DFT results

Crystal & Space group & Case & Functional & Remark & Fermi contact contribution to the ⁵¹V hyperfine coupling [MHz] & Vanadium-51 axial hyperfine parameter b (with A∥ = a + 2b) [MHz] \\
\hline
3C-SiC & F-43m & vanadium (V, which isn't a vacancy) on Si's site, 3C polytype, charge 0, spin 1/2, about D2d symmetry, nucleus: V with 4 C at 1.96 Å, part of the defect and with the most spin & PBEsol on HSE06 geometries & transition-metal guests' couplings missed their lab check; not a gapped ground state in this method; the orbital term is left out, and may be large & -39.1 & -59.0 \\